{"compound": "SrInGaF6", "space_group": "P312", "method": "r²SCAN", "density of states effective mass for electrons [m₀]": 0.83, "electron effective density of states (Nc) at room temperature [cm^-3]": 1.9e+19, "energy offset of the second conduction band from the first [eV]": 1.27, "hole effective mass m_h* [m₀]": 1.9, "DOS effective mass m*_DOS (holes) [m₀]": 2.8, "effective DOS N_v (T = 300 K) [cm^-3]": 1.2e+20}